Simulation summary

| Compound | Space group | Case | Method | Remark | Result |
|---|---|---|---|---|---|
| monoclinic ordered Ba₀.₅Sr₀.₅LaAu₂Sn₂ | C2/m | - | SevenNet-l3i5 (machine-learned potential) | - | Hill shear modulus 17.54 GPa; isotropic Young's modulus in the Voigt–Reuss–Hill (VRH) scheme 47.30 GPa; largest normal-mode wavenumber at the simulation cell's Brillouin-zone center 136.4 cm^-1; Poisson's ratio (Voigt–Reuss–Hill average) 0.348; polycrystalline longitudinal elastic wave velocity vl 2.986 km s⁻¹; S-wave velocity of the polycrystalline material 1.440 km s⁻¹ |
| BaLaNO | R3m | +1.5% biaxial strain in the (10-10) plane, other dimensions held | PBEsol | - | calculated lowest direct bandgap 1.001 eV |
| Ca5VO6 | C2/m | +2% uniaxial strain along [010], other dimensions held | HSE06 | not the ground state | min. optical phonon freq. at Γ (imag. as negative) 177.2 cm^-1 |
| trigonal B₃PSb₂ | P3m1 | - | r²SCAN | - | min. optical phonon freq. at Γ (imag. as negative) 90.99 cm^-1 |
| rhombohedral CuPtO₃ | R3̄ | - | PBEsol | - | volume per atom 10.6 Å³ per atom |
| monoclinic ordered In₀.₂₅Al₀.₇₅P₀.₇₅As₀.₂₅ | Pm | - | r²SCAN+SOC | - | volume per atom 22.3 Å³ per atom |
| tetragonal LaAu₂Zn₂ | I4/mmm | +1.5% uniaxial strain along [001], other dimensions held | r²SCAN | - | mean distance to the closest neighbouring atom 2.767 Å; minimum first-shell coordination distance d_min of La 3.280 Å; longest La–neighbour distance in the first coordination sphere 3.280 Å |
| TaSi3C4 | R3m | - | MACE-MPA-0 (machine-learned potential) | - | volume per atom 11.5 Å³ per atom |
| rhombohedral bismuth indate | R3̄ | - | r²SCAN+D3(BJ) | - | mean high-frequency relative permittivity 5.661; polarization-averaged long-wavelength refractive index 2.379; Δn (ne − no) -0.066 |
| monoclinic ordered CdSiP₁.₅Sb₀.₅ | C2 | - | LDA | - | directionally averaged hole effective mass (harmonic mean) 0.183 mₑ |
| ZnCdCu4O6 | Pmm2 | - | LDA | - | formation energy per atom -1.02 eV per atom |
| Sc4La3BiO12 | P1 | - | HSE06 | - | calculated lowest direct bandgap 4.697 eV |
| monoclinic Cd₄Hg₂S₃TeSe₂ | Cm | - | PBEsol | - | S-wave velocity of the polycrystalline material 1.551 km s⁻¹; θD^el 172.5 K |
| tetragonal YRu₂P₂ | I4/mmm | - | r²SCAN | - | min. optical phonon freq. at Γ (imag. as negative) 96.16 cm^-1 |
| cubic CrFe₄Pd | F4̄3m | - | PBEsol | doubtful | min. optical phonon freq. at Γ (imag. as negative) 135.3 cm^-1 |
| monoclinic AlInGaBSb₃As | Pm | - | r²SCAN | - | calculated density 5.290 g/cc; mean distance to the closest neighbouring atom 2.445 Å; lattice parameter a 5.969 Å; b 4.153 Å; c 8.391 Å; angle between the a and c axes of the conventional cell 90.25 deg |